Formula  Case  Theory  Remark  Free surface segregation energy E$_{seg}$ (bulk Mo substitutional reference, most stable site on either fracture surface, exothermic negative) [eV]
bcc Mo Σ5 (310)[001] symmetrical tilt grain boundary with Ge impurity  one solute per 0.78 nm² of boundary area  r2SCAN  not checked against measurements  -2.22